DFT results

## Mo (space group Im3̄m), interstitial-substitutional O-S pair (S on the Mo site), 108-site supercell, pair separation 4.09 Å, 1 common host neighbor, O coordinated by 5 Mo
r2SCAN meta-GGA results
off-centre shift of sulfur relative to its lattice site: 0.49 angstrom